DFT results

## amorphous Si<sub>3</sub>N<sub>4</sub> with 4.3×10¹⁴ cm⁻² NH<sub>2</sub> and 4.3×10¹⁴ cm⁻² NH, bis(tert-butylimido)bis(dimethylamido)molybdenum adsorbed on a full inhibitor layer of acetic acid (bound by AcOH + NH2* → C2H3O2* + NH3; 4.3 per nm²), 1.16 nm² cell
r²SCAN+rVV10 results
remark: crowded by its periodic images; one patch of a glass that a learned potential made; the slab has a lower form
d<sub>min</sub>(N_molecule–C_inhibitor): 2.94 Å
z(Mo, precursor) − z(top heavy atom, undisturbed layer): 1.8 Å
net Bader charge on the adsorbed molecule: 0.05 e